DFT results

Within r2SCAN+U, sodium barium copper oxide (NaBa<sub>15</sub>Cu<sub>8</sub>O<sub>24</sub>) (#5) is found to have a density of 6.10 g cm⁻³ and an energy relative to the most stable decomposition products of 14 meV atom⁻¹. Within DFT (r2SCAN), a (210)-oriented surface of Ge<sub>4</sub>Te<sub>3</sub>S (#31) is found to have a surface energy γ of 0.18 J/m². Within hybrid DFT (HSE06), sodium hafnium fluoride (Na<sub>5</sub>Hf<sub>2</sub>F<sub>13</sub>) (#12) is found to have a calculated band-gap energy of 9.02 eV. Within DFT (r2SCAN), the (211) surface of Ti3Ge2 (P4/mbm) is found to have a surface energy γ of 1.71 J/m².